compound	space group	method	remark	formation energy [eV per atom]	experiment
SrCaMgAsSb	Cmc2$_{1}$	PET-MAD-S 1.6 (machine-learned potential)	-	-1.21	-
Sb2Te3	Fdd2	DFT (r2SCAN)	doubtful: it relaxed to a cell whose proportions differ from the given one's by over 8%	-0.04	Sb2Te3 (rhombohedral, R-3m): formation enthalpy -56.5 kJ/mol (298 K)
BaPbTiSnO6	Pmmm	DFT (r2SCAN)	-	-2.52	-
TiMoAlC	P6$_{3}$mc	DFT (r2SCAN)	-	-0.59	-
Fe$_{5}$As$_{4}$	Imm2	hybrid DFT (HSE06)	doubtful: it includes the strain energy of another functional's geometry	-0.06	-
Hf2TaIr5	Pbam	hybrid DFT (HSE06)	doubtful: it includes the strain energy of another functional's geometry	-0.96	-
Rh$_{4}$Co$_{5}$	I4/mmm	DFT (PBEsol)	-	0.07	-
Ag$_{3}$Ga$_{2}$AlSe$_{6}$	I$\bar{4}$	SOGGA	doubtful: it includes the strain energy of another functional's geometry	-0.41	-